rMS-RPBEl predicts that molybdenum mononitride (MoN) [P63/mmc] has a N(E) within ~0.2 eV of EF of 0.361 states/eV per atom.